HSE06 (partly with r2SCAN force constants) + T-matrix and Boltzmann transport gives C at the In position (C(In)) in zinc-blende indium phosphide (defects of charge +1, ignoring scattering from mobile carriers) (remark: the same calculation in r2SCAN missed its lab check on dopants that give free carriers; the defect's scattering is probably a little low) a κ_lat(300 K) at a defect concentration of 1×10¹⁷ cm⁻³ of 71.5 W m⁻¹ K⁻¹, a κL at 300 K with 1 × 10¹⁸ defects/cm³ of 69.3 W m⁻¹ K⁻¹, a κL at 300 K with 1 × 10¹⁹ defects/cm³ of 56.0 W m⁻¹ K⁻¹, a lattice thermal conductivity at 300 K for a defect concentration of 1 × 10²⁰ cm⁻³ of 27.4 W m⁻¹ K⁻¹ and a κph (T = 300 K, n_def = 1 × 10²¹ cm⁻³) of 11.0 W m⁻¹ K⁻¹.
r2SCAN gives an O atom (bonded to 1 Ga and 2 Zn; 3.69 Å from the defect) at an O vacancy holding two H (charge +2; as one H on metal and a hydroxyl; the missing O was bonded to 2 Ga and 1 Zn; nearest metals Ga at 1.7 Å, Ga at 2.1 Å, Zn at 2.2 Å, Zn at 3.3 Å and Zn at 3.5 Å) in amorphous Ga-Zn-O with Ga:Zn = 1:1 (remark: such values missed their lab check; a learned potential made the glass) a ¹⁷O NMR quadrupolar coupling parameter C_Q of 4.79 MHz and an EFG asymmetry parameter η of 0.26.
a mean-field microkinetic model on r2SCAN+rVV10//rev-vdW-DF2 (worse than guessing on published processes) predicts that thermal atomic layer deposition of CoSi from Co2(CO)8 followed by SiH3N(CH3)2 on the mixed Co/Si-terminated CoSi(100) surface (doses: 10 Pa for 2 s then 100 Pa for 10 s, with 5 s purges) (remark: this model missed its lab check; growth from the precursor alone may be false; the model has no sink for the precursor's carbon, so any that stays limits growth; saturation is unsure, as dense layers rebuild the surface; the slab's lower magnetic state isn't used; unlimited, CVD-like growth from an endless supply of gas, off the film's composition, with solid C favoured; may be a numerical spike) has a net growth per cycle of cobalt at a deposition temperature of 200 °C of 0.22 atoms/nm² and a net growth per cycle of silicon at a deposition temperature of 200 °C of 0.43 atoms/nm².
r2SCAN+rVV10 predicts that a freestanding Ga2O3 membrane with (001) faces and 6 cation layers, taken from the β polymorph (C2/m) (Miller indices referred to a 12.2 × 3.0 × 5.8 Å cell, 2×1 surface cell, 4 H2O adsorbed per 37 Å² cell on each surface) (remark: not checked against measurements) has a mean cation q_Bader (cation layer 1 from the surface, two-face average) of 1.95 e, a mean cation q_Bader (cation layer 2 from the surface, two-face average) of 1.96 e and a mean cation q_Bader (cation layer 3 from the surface, two-face average) of 1.95 e.
ωB97M-V/SMD//B3LYP-D4 predicts that the aqueous cleavage of the Si-O bond of Si(C3H7)(OH)2-OSiH3 (a cluster model of a low-k film or a silane's monolayer) by OH⁻ (microsolvated by 3 extra waters, 1 mol/L etchant, associative route) (remark: this method missed its lab check) has an electronic energy of the reactant complex relative to the isolated reactants of -81.3 kJ/mol, a ΔE‡_el (separated reactants → TS1, Si-O bond formation) of -29.1 kJ/mol, an E_elec rel. to isolated reactants (INT, adduct) of -57.2 kJ/mol, an electronic energy ΔE of the second TS (rupture of the Si–O bond) measured from the separated reactants of -46.7 kJ/mol and a product complex (PC) electronic energy relative to infinitely separated reactants of -86.1 kJ/mol.
r2SCAN predicts that Al on W's site in a stack of orthorhombic Hf0.5Zr0.5O2 between W(001) electrodes with 6.0 more O per nm² (electrode surface layer at interface 1, local coordination 2×O + 6×W, areal concentration 7.5×10¹³ cm⁻²) (remark: one site in one model) has a d_min of the Al atom (bond to O) of 1.82 Å and an atoms-in-molecules (AIM) net charge on the aluminum atom of 2.19 e.
r2SCAN with semicore states predicts that a Ga atom (bonded to 4 O at 1.80 to 1.89 Å) in amorphous InGaZnO4 (cooled at 3 K/ps) (defect-free, quenched sample 1) (remark: such values missed their lab check; a learned potential made the glass) has a nuclear quadrupole coupling constant C_Q of ⁷¹Ga of -28.8 MHz.
ωB97M-V/SMD//B3LYP-D4 gives the second intermediate in the aqueous cleavage of the Ge-Si bond of Ge(OSiH3)3-SiH3 (a cluster model of SiGe under its native oxide) by OH⁻ (3 further explicit waters, etchant at 1 mol/L, associative path; at this point: with the bond broken and a new group on the center) a q_IAO(central Ge) of 1.77 e and a q_IAO(leaving Si) of -0.24 e.
r2SCAN predicts that interstitial H in Ir [Fm-3m] (remark: not checked against measurements) has a relative formation energy of H (most stable site = 0) of 0.00 eV.
r2SCAN+rVV10 gives wurtzite GaN with 8.33% Gd on the cation sublattice ((0001) film, biaxial strain ε = 0%, one Ga44Gd4N48 quasirandom cell, lowest-lying unconstrained +P to −P path found, 48 f.u.) (remark: not checked against measurements) an energy barrier to polarisation reversal, ΔEb of 100.1 meV per formula unit.
HISS predicts that H_O (one H on an O site) in amorphous In-Ga-Zn oxide with In:Ga:Zn = 1:2:1 (no. of sampled sites that can trap electrons: 24, Fermi level position: CBM) (remark: a learned potential made the glass; not checked against measurements) has a fraction of sites with stable charge state +1 of 83 % and a fraction of sites with stable charge state -1 of 17 %.
a collision-limit estimate on r2SCAN-D4//PBE0-D3(BJ) with Lindemann falloff predicts that the gas-phase reaction WCl5 → WCl4 + Cl (remark: not checked against measurements; spin-orbit coupling is treated only roughly) has a log10 of the upper-bound first-order rate constant (s⁻¹) at 300 °C under 100 Pa of N2 of -8.8.
CCSD(T)//ωB97X-D3(BJ) predicts that the gas-phase reaction e + SnH2I → SnH2 + I⁺ + 2e (remark: not checked against measurements) has a 0 K thermochemical threshold energy of 11.89 eV.
r2SCAN+rVV10 gives a free-standing (112) slab of tetragonal (P42/nmc) Hf0.5Zr0.5O2 with 3 cation layers (hkl in the 3.6 × 3.6 × 5.2 Å cell setting, plane-by-plane Hf/Zr alternation, pristine surfaces, symmetry enforced) (remark: not checked against measurements) a total energy of the corresponding bulk phase relative to the bulk m-phase (P21/c) of 94.9 meV per cation.
rev-vdW-DF2 gives the H-elimination step BH2OCH(CH2N(CH3)2)(CH3)(ad) → BHOCH(CH2N(CH3)2)(CH3)(ad) + H(ad) on Cu(111) a dTS(B-H), breaking bond of 1.78 Å, a rigid-slab imaginary frequency at the first-order saddle point, given as a positive number of 531 cm-1, a Bader charge on the adsorbate in the transition state (net) of -0.27 e and a zero-point energy contribution to the forward activation barrier of -0.10 eV.
HISS + transition-state theory with a kT/h prefactor gives a C dangling bond (backed by three Si) near the interface of SiO2 on the polar faces of 4H-SiC (0.8 Å into the 4H-SiC from interface 2, the C face, (000-1), of 4H-SiC against SiO2, total charge 0, reaction: C-H → bare C + H on a nearby anion) (remark: one path at one site in one model; the same calculation in HSE06 missed its lab check) a log₁₀ of the forward reaction rate (s⁻¹) including zero-point energy at 125 °C of -23.4, a log₁₀ of the forward reaction rate (s⁻¹) including zero-point energy at 400 °C of -8.3, a zero-point-corrected log10 of the reverse reaction rate in s⁻¹ at 125 °C of 7.3 and a zero-point-corrected log10 of the reverse reaction rate in s⁻¹ at 400 °C of 9.8.